optB88-vdW//rev-vdW-DF2 predicts that MoO₂I₂ on I/Mo(321) at an I precoverage of 5.4 atoms/nm² (A = 1.11 nm²) (remark: the same calculation in rev-vdW-DF2 missed its lab check on clean surfaces; the layer rearranges into a higher form than its reference, and a lower one may exist) has an E_ads (negative if bound) of -3.80 eV. r²SCAN+rVV10//rev-vdW-DF2 predicts that Zn(C2H5)2 adsorbed on Ru(0001) precovered with 2.5 acac per nm² (1.59 nm² cell, acac: acetylacetonate) (remark: the same calculation in rev-vdW-DF2 missed its lab check on clean surfaces; an adsorbed state may be short-lived; only a state on top of the layer, and a chemisorbed one may have been missed) has an E_ads (negative if bound) of -0.58 eV.